## tantalum molybdenum oxide (Ta2MoO6) [P42/mnm, tetragonal], (001) face, 4.3 Å film
r²SCAN results
WF: 3.34 eV

## intermetallic MgYPdAu(110) slab [F-43m, cubic], 9.6 Å film
r²SCAN results
WF: 3.30 eV